First-principles data

Nb$_{2}$W$_{2}$Mo$_{3}$C$_{7}$ (P3m1)
functional: DFT (PBEsol)
density of states within about 0.4 eV of the Fermi level: 0.363 states/eV per atom

Zr$_{2}$S(11$\bar{2}$0) surface (P$\bar{3}$m1), 14.1 Å film
functional: DFT (PBEsol)
theoretical band gap: 0.00 eV